Computed values

1. Cu2InGaSe4 [I-42m]: DFT-HSE06 computed direct gap E$_{g}$,dir 0.827 eV
2. BaTa2O6 [P-31m]: DFT-PBEsol average volume per atom 15.4 Å^3/atom